DFT results

Cs2KInF4 (space group Cm) by HSE06 -> calculated energy band gap 3.94 eV
Sc3Zn2Ga (space group P-3m1), (11-20) surface, 9.3 Å film by HSE06 -> average DOS within approximately ±0.2 eV of the Fermi level 0.725 states/eV per atom